{"compound": "polar orthorhombic hafnium oxide", "space_group": "Pca2_1", "system": "defect pair of a substitutional C impurity at the O site and a substitutional Ti impurity at the Hf site, charge -1, spin 1/2, on the O site with 3 Hf at a mean 2.10 Å, about C1 symmetry, nucleus: Hf with 6 O at 2.03 to 2.29 Å and 1 C at 2.25 Å, 2.25 Å from the atom with the most spin", "method": "r2SCAN on HSE06 geometries", "remark": "hardly checked against measurements for such a metal; this charge is never the stable one; the electron may be partly the host's own; the isotropic part lacks core polarization", "isotropic ¹⁷⁷Hf hyperfine coupling a [MHz]": -10.3, "axial ¹⁷⁷Hf hyperfine coupling b (A∥ = a + 2b) [MHz]": 1.06}